Computed values

Compound	Space group	Method	Result
zirconium disilicide (ZrSi2)	I4/mmm	HSE12s	electronic density of states near the Fermi level (within about 0.2 eV) 0.619 states/eV per atom; mean carrier speed at the Fermi energy 5.816 10⁵ m/s
FrKCl2	R-3m	r²SCAN	computed minimum vertical band gap 5.107 eV